Simulation summary

According to PBEsol, GaAlS2 in Pnma has a vt (polycrystal) of 2.706 km/s and a θD from the mean sound velocity of 326.0 K.